Computed values

- Zr(OiPr)4 adsorbed on bare Cu(111), molecular adsorbate, areal density 0.67 nm⁻²: rev-vdW-DF2 (remark: the same calculation in r2SCAN+rVV10 missed its lab check; counts from the monomer, though the vapour can be largely dimers) binding energy to the surface (negative if bound) -1.47 eV